Simulation summary

Crystal  Symmetry  System  Theory  Result
hexagonal BePRb  P6₃/mmc, No. 194  -  HSE06 hybrid DFT  calculated bandgap energy 1.55 eV
NdPd2Sn2  I4/mmm  -3% uniaxial strain along [100], other dimensions held  MACE-MPA-0 (machine-learned potential)  energy relative to the unstrained structure 6.891 meV atom⁻¹; uniaxial stress (+ tensile, − compressive) -3.195 GPa